compound; space group; functional; volume [Å³/atom]
MoRe2Tc3; P-62m; r2SCAN; 15